When Na$_2$CuO$_2$ in Immm is calculated with r2SCAN+U, the magnetic moment is 0.00 Bohr magnetons per atom.
We ran DFT-HSE06 on MgPdO3 in R3c and found that its theoretical lowest direct bandgap is 2.17 eV.
We ran r2SCANh on ordered Mg$_{0.5}$Zn$_{0.5}$In$_2$GeN$_4$ in Pc and found that its theoretical band gap in the presence of spin-orbit coupling is 1.77 eV, its ρ is 6.28 g/cm³ and its signed distance to the hull of all other phases (positive above) is 15 meV atom⁻¹.
When Ga2Se3 in C2/m (temperature: 900, bands: hse06, carriers: holes, doping: 19) is calculated with r2SCAN's bands fitted to HSE06's (with spin-orbit coupling), the HSE06+SOC band gap of the bands used is 2.70 eV.
We ran HSE06+D3 on titanium dibromide in P6$_3$/mmc (no spin) and found that its average volume per atom is 21.1 Å³/atom.
When Na$_2$BaW$_2$O$_8$ in R$\bar{3}$ is calculated with DFT-r2SCAN, the ΔE$_f$ is -2.53 eV per atom.
We ran DFT-r2SCAN on TiNb$_3$ in R$\bar{3}$m and found that its ρ is 7.62 g/cm³, its E$_{coh}$ is 5.97 eV per atom and its D(E$_F$) is 1.349 per eV per atom.
When W$_3$O$_6$(BO$_3$)$_2$ in P1 is calculated with r2SCAN+U, the magnetic moment is 0.00 Bohr magnetons per atom.
We ran DFT-HSE06 on HgAl2SiP4 in I-42m and found that its average volume per atom is 20.7 Å³/atom.
We ran DFT-r2SCAN on the (211) surface plane of pyrochlore indium germanate (remark: perhaps lowered by a distortion) and found that its E$_{surf}$ is 1.70 J m-2.
We ran r2SCAN+rVV10 on the (10$\bar{1}$3) surface plane of barium polonide in P6$_3$/mmc and found that its E$_{surf}$ is 0.54 J m-2.
We ran DFT-r2SCAN on triclinic tungsten(VI) oxide and found that its static dielectric constant is 41.1. In experiments on WO3 (P21/c), the static permittivity is 300.